Calculated properties

[DFT (r2SCAN)] HfB₂ [P6/mmm], one extra Ta atom, B-site kick-out, with the displaced B kept in the cell: magnetic moment of Ta = 0 μB, relaxation volume = 33.4 Å³, shortest Ta-B distance = 2.00 Å, shortest Ta-Hf distance = 2.51 Å